orthorhombic Cr5Pb [#65] (at the lattice parameters of V5Pb) was studied in DFT (PBEsol) (remark: doubtful), where its min. optical phonon freq. at Γ (imag. as negative) equals 74.42 cm-1.
Within DFT (r2SCAN), trigonal Ga3Ir2 [#164] is found to have a min. optical phonon freq. at Γ (imag. as negative) of 110.2 cm-1.
Within DFT (r2SCAN), monoclinic ordered In0.2Ga0.6Al0.2As0.4Sb0.6 [#8] is found to have a min. optical phonon freq. at Γ (imag. as negative) of 42.10 cm-1.
Within DFT (PBEsol), PbS2 [Fd-3m] (on the lattice of SnS2) is found to have a min. optical phonon freq. at Γ (imag. as negative) of 12.32 cm-1.
Within DFT-LDA, hexagonal InScTe2 [#194] is found to have a min. optical phonon freq. at Γ (imag. as negative) of 39.16 cm-1.
tetragonal Ag5Cu [#123] was studied in PET-OMat-S (machine-learned potential), where its min. optical phonon freq. at Γ (imag. as negative) equals 54.33 cm-1.
trigonal HfSnTe6Zr [#156] was studied in optB88-vdW, where its min. optical phonon freq. at Γ (imag. as negative) equals 11.10 cm-1.
rhombohedral Bi2CaO6Pd [#146] (at the lattice parameters of SrPdBi2O6) was studied in DFT (r2SCAN), where its min. optical phonon freq. at Γ (imag. as negative) equals 64.50 cm-1, its one-third of the trace of the high-frequency dielectric tensor equals 6.455 and its static refractive index n(0) averaged over directions equals 2.541.